Compound & System & Method & Remark & Result \\
\hline
InGaZnO4 (amorphous, quench rate = 3 K/ps) & O atom (bonded to 2 In and 1 Ga; 2.57 Å from the defect) at an O vacancy holding one H (charge -1; as H on metal; the missing O was bonded to 1 In and 2 Ga; nearest metals Ga at 1.6 Å, In at 1.6 Å, Ga at 2.2 Å, In at 3.1 Å and Ga at 3.6 Å) & DFT-r2SCAN & not checked against measurements; a learned potential made the glass; metals trap two of the electrons, and in HSE06 such forms are almost never as stable as charge +1; without the cell's charged background, about 0.2 eV higher per unit of positive charge; with the core hole its sign may differ & initial-state oxygen 1s core-electron binding energy minus its mean value in the film without defects -0.30 eV; O 1s binding energy shift in the initial-state approximation, relative to the same atom without the defect -0.12 eV \\
amorphous Ga-Zn oxide (Ga:Zn = 1:2) & O atom (bonded to 4 Zn; 2.13 Å from the defect) at an O vacancy holding one H (charge -1; as H on metal; the missing O was bonded to 4 Zn; nearest metals Zn at 1.6 Å, Zn at 1.8 Å, Zn at 1.9 Å, Zn at 2.1 Å and Zn at 2.9 Å) & DFT-r2SCAN & not checked against measurements; a learned potential made the glass; it may ionize in a larger cell; metals trap two of the electrons, and in HSE06 such forms are almost never as stable as charge +1; without the cell's charged background, about 0.2 eV higher per unit of positive charge; with the core hole its sign may differ & initial-state oxygen 1s core-electron binding energy minus its mean value in the film without defects -0.25 eV; O 1s binding energy shift in the initial-state approximation, relative to the same atom without the defect -0.29 eV \\
amorphous In-Ga-Zn oxide (In:Ga:Zn = 4:2:3) & O atom (bonded to 1 In and 2 Ga; 3.39 Å from the defect) at an O vacancy holding one H (charge +1; as H on metal; the missing O was bonded to 2 In and 2 Ga; nearest metals Ga at 1.8 Å, Ga at 2.1 Å, In at 2.5 Å, In at 2.5 Å and Zn at 3.2 Å) & DFT-r2SCAN & not checked against measurements; a learned potential made the glass; without the cell's charged background, about 0.2 eV higher per unit of positive charge; with the core hole its sign may differ & initial-state oxygen 1s core-electron binding energy minus its mean value in the film without defects 0.53 eV; O 1s binding energy shift in the initial-state approximation, relative to the same atom without the defect 0.04 eV \\
amorphous indium gallium zinc oxide with an atomic ratio of In:Ga:Zn = 2:2:1 & O atom (bonded to 2 In, 1 Ga and 1 Zn; 3.82 Å from the defect) at interstitial H (charge -1; as a hydroxyl; nearest metals In at 2.5 Å, In at 2.7 Å, Ga at 2.8 Å, In at 2.8 Å and In at 2.9 Å) & DFT-r2SCAN & not checked against measurements; a learned potential made the glass; metals trap two of the electrons, and in HSE06 such forms are almost never as stable as charge +1; without the cell's charged background, about 0.2 eV higher per unit of positive charge; with the core hole its sign may differ & initial-state oxygen 1s core-electron binding energy minus its mean value in the film without defects -0.14 eV; O 1s binding energy shift in the initial-state approximation, relative to the same atom without the defect 0.04 eV \\
a-InZnO (In:Zn = 1:1) & O atom (bonded to 4 In; 3.55 Å from the defect) at interstitial H (charge -1; as a hydroxyl; nearest metals Zn at 2.3 Å, In at 2.5 Å, In at 2.6 Å, In at 2.8 Å and In at 2.8 Å) & DFT-r2SCAN & not checked against measurements; a learned potential made the glass; metals trap two of the electrons, and in HSE06 such forms are almost never as stable as charge +1; includes a lasting rearrangement of the glass; without the cell's charged background, about 0.2 eV higher per unit of positive charge; with the core hole its sign may differ & initial-state oxygen 1s core-electron binding energy minus its mean value in the film without defects 0.26 eV; O 1s binding energy shift in the initial-state approximation, relative to the same atom without the defect -0.28 eV \\
amorphous indium gallium zinc oxide with an atomic ratio of In:Ga:Zn = 2:1:1 & O atom (bonded to 2 In and 2 Zn; 3.00 Å from the defect) at interstitial H (charge -1; as a hydroxyl; nearest metals Zn at 2.1 Å, Zn at 2.3 Å, Ga at 2.3 Å, In at 2.7 Å and In at 3.0 Å) & DFT-r2SCAN & not checked against measurements; a learned potential made the glass; it may ionize in a larger cell; metals trap two of the electrons, and in HSE06 such forms are almost never as stable as charge +1; without the cell's charged background, about 0.2 eV higher per unit of positive charge; with the core hole its sign may differ & initial-state oxygen 1s core-electron binding energy minus its mean value in the film without defects 0.17 eV; O 1s binding energy shift in the initial-state approximation, relative to the same atom without the defect -0.01 eV \\
amorphous indium gallium zinc oxide with an atomic ratio of In:Ga:Zn = 3:1:2 & O atom (bonded to 3 In and 1 Ga; 3.76 Å from the defect) at an O vacancy (charge +2; the missing O was bonded to 2 In, 1 Ga and 1 Zn; nearest metals In at 2.1 Å, In at 2.3 Å, Ga at 2.4 Å, Zn at 2.9 Å and Ga at 3.3 Å) & DFT-r2SCAN & not checked against measurements; a learned potential made the glass; includes a lasting rearrangement of the glass; without the cell's charged background, about 0.2 eV higher per unit of positive charge; with the core hole its sign may differ & initial-state oxygen 1s core-electron binding energy minus its mean value in the film without defects 0.18 eV; O 1s binding energy shift in the initial-state approximation, relative to the same atom without the defect -0.27 eV \\
a-InZnO (In:Zn = 1:5) & O atom (neighbours Zn at 1.90 Å (which has 4 O), Zn at 1.92 Å (4 O), Zn at 1.96 Å (4 O), In at 2.22 Å (5 O)), melt-quench model no. 1, without defects & DFT-r2SCAN & not checked against measurements; a learned potential made the glass & initial-state oxygen 1s core-electron binding energy minus its mean value in the film without defects 0.60 eV \\
amorphous In-Ga oxide (In:Ga = 3:1) & O atom (bonded to 2 In and 1 Ga; 3.85 Å from the defect) at interstitial H (charge +1; as a hydroxyl; nearest metals In at 2.5 Å, In at 2.6 Å, In at 2.8 Å, In at 2.9 Å and In at 2.9 Å) & DFT-r2SCAN & not checked against measurements; a learned potential made the glass; without the cell's charged background, about 0.2 eV higher per unit of positive charge; with the core hole its sign may differ & initial-state oxygen 1s core-electron binding energy minus its mean value in the film without defects -0.54 eV; O 1s binding energy shift in the initial-state approximation, relative to the same atom without the defect 0.14 eV \\
amorphous indium gallium zinc oxide with an atomic ratio of In:Ga:Zn = 1:3:2 & O atom (bonded to 1 Ga and 2 Zn; 3.82 Å from the defect) at an O vacancy holding one H (charge +1; as H on metal; the missing O was bonded to 1 In, 1 Ga and 2 Zn; nearest metals Ga at 1.7 Å, Zn at 2.1 Å, Zn at 2.3 Å, In at 2.8 Å and Ga at 3.5 Å) & DFT-r2SCAN & not checked against measurements; a learned potential made the glass; without the cell's charged background, about 0.2 eV higher per unit of positive charge; with the core hole its sign may differ & initial-state oxygen 1s core-electron binding energy minus its mean value in the film without defects -0.61 eV; O 1s binding energy shift in the initial-state approximation, relative to the same atom without the defect -0.02 eV \\
amorphous In-Ga oxide (In:Ga = 1:1) & O atom (bonded to 1 In and 2 Ga; 2.87 Å from the defect) at an O vacancy (charge 0; the missing O was bonded to 1 In and 3 Ga; nearest metals In at 1.5 Å, Ga at 1.6 Å, Ga at 2.7 Å, Ga at 2.7 Å and Ga at 3.1 Å) & DFT-r2SCAN & not checked against measurements; a learned potential made the glass; includes a lasting rearrangement of the glass; with the core hole its sign may differ & initial-state oxygen 1s core-electron binding energy minus its mean value in the film without defects 0.32 eV; O 1s binding energy shift in the initial-state approximation, relative to the same atom without the defect 0.01 eV \\
a-GaZnO (Ga:Zn = 2:1) & O atom (bonded to 1 Ga and 2 Zn; to 1 Ga and 3 Zn without the defect; 2.58 Å from the defect) at interstitial H (charge +1; as a hydroxyl; nearest metals Ga at 2.4 Å, Ga at 2.5 Å, Zn at 2.8 Å, Zn at 2.9 Å and Zn at 3.3 Å) & DFT-r2SCAN & not checked against measurements; a learned potential made the glass; includes a lasting rearrangement of the glass; without the cell's charged background, about 0.2 eV higher per unit of positive charge; with the core hole its sign may differ & initial-state oxygen 1s core-electron binding energy minus its mean value in the film without defects -0.80 eV; O 1s binding energy shift in the initial-state approximation, relative to the same atom without the defect -0.52 eV \\